DFT results

1. orthorhombic CaPtP (Pmc21, no. 26): DFT (r2SCAN) volume per atom 19.7 Å³ per atom
2. rhombohedral rubidium hexafluorotantalate(V) (R-3, no. 148): GW (G0W0 from r²SCAN) calculated VBM–CBM gap 11.10 eV
3. tetragonal MgMnNi2Sb2 (I-42d, no. 122): DFT (r2SCAN) volume per atom 17.7 Å³ per atom
4. tetragonal Zn4GaAsS4 (I-4, no. 82): DFT (r2SCAN) bulk modulus B0 72 GPa